DFT results

amorphous SiO2 with 4.1 OH per nm², reaction (O)2Zr(NMe2)2* + H2O → (O)2Zr(NMe2)(OH)* + HNMe2 (co-reactant's ligand exchange; following O-H* + Zr(NMe2)4 → O-Zr(NMe2)3* + HNMe2 and then O-H* + O-Zr(NMe2)3* → (O)2Zr(NMe2)2* + HNMe2; the grafted Zr is bonded to two O and one OH of the surface), 1.45 nm² cell / r2SCAN+rVV10 (remark: one patch of a glass that a learned potential made) / ΔZPE‡ relative to the adsorbed pre-reaction complex -0.03 eV / ΔZPE‡ relative to the separated reactants 0.09 eV / ZPE correction to the reaction energy from separated reactants to separated products 0.10 eV